Q: What does r2SCAN+rVV10//PBE0-D3(BJ) give for the gas-phase reaction CoF2 → CoF + F?
A: The enthalpy of reaction at 298 K is 532.5 kJ/mol.

Task: estimate the ωB97M-V//PBE0-D3(BJ) result for the gas-phase reaction ZnMe(NEt2) → ZnHMe + EtN=CHMe (remark: not checked against measurements).
Answer: enthalpy of reaction at 298 K 91.0 kJ/mol, Gibbs energy change on reaction at 298 K and 1 bar 44 kJ/mol, Gibbs energy change on reaction at 500 K and 1 bar 9 kJ/mol and Gibbs energy change on reaction at 700 K and 1 bar -26 kJ/mol

Q: What does r2SCAN-D4//PBE0-D3(BJ) give for the gas-phase reaction GaCl2(OMe) → GaHCl2 + HCHO (remark: not checked against measurements)?
A: The enthalpy of reaction at 298 K is 132.6 kJ/mol.

Q: What does CCSD(T)//ωB97X-D3(BJ) give for gas-phase ligand exchange between WF6 and BCl3 to form WClF5 and BCl2F (remark: not checked against measurements)?
A: The ΔH_rxn at 298 K is -22.7 kJ/mol.